sulvanite NbCu3S4, [001] axis strained uniaxially by +2%
functional: MACE-MPA-0 (machine-learned potential)
lowest optical phonon at the zone centre (negative if imaginary): 75.60 cm⁻¹

CsCl-type PdMg, [001] axis strained uniaxially by +3%
functional: PET-MAD-S 1.6 (machine-learned potential)
energy relative to the unstrained cell: 0.975 meV/atom
uniaxial stress, positive in tension: 0.690 GPa

SnPbSeTe (No. 160), at 2 GPa
functional: PBEsol
change in volume: -3.668 %

tungsten vanadium oxide WVO4 (No. 30)
functional: PBEsol
density of states within about 0.4 eV of the Fermi level: 0.552 states/eV per atom
spin polarisation near the Fermi level: -1.44 %

B2 FeTi
functional: WC
calculated band gap: 0.00 eV
measured: band gap = 0 eV (CsCl type, a metal, no gap)

sodium lithium tantalum oxide NaLiTa2O6 (No. 155), [1-100] axis strained uniaxially by +3%
functional: PBE
mean transverse strain: -0.551 %

Zn2SeS (No. 115)
functional: PBEsol
remark: without LO-TO splitting
top optical phonon: 286 cm⁻¹

CoSn (P63/mmc)
functional: PBE
density: 8.416 g/cm³
mean distance to the nearest neighbour: 2.551 Å
lattice constant a: 4.059 Å
lattice constant c: 4.913 Å
mean distance from the Co site to its 8 nearest neighbours: 2.598 Å

AgLiH2O2 (No. 28)
functional: HSE06
calculated band gap: 3.07 eV

Ga2TeSe, two-dimensional crystal, +1% in-plane uniaxial strain perpendicular to the shortest lattice vector
functional: PBEsol
remark: doubtful
ionization potential: 5.44 eV

Sr6Li2SbAsO12 (No. 148)
functional: r2SCAN
lattice constant a: 9.662 Å
lattice constant c: 11.07 Å
density: 5.169 g/cm³
mean distance to the nearest neighbour: 2.092 Å
shortest distance from As to its first shell of neighbours: 1.871 Å
longest distance from As to its first shell of neighbours: 1.871 Å

cesium vanadium lead bromide Cs2VPbBr6 (No. 225)
functional: PBEsol
energy of formation: -1.36 eV per atom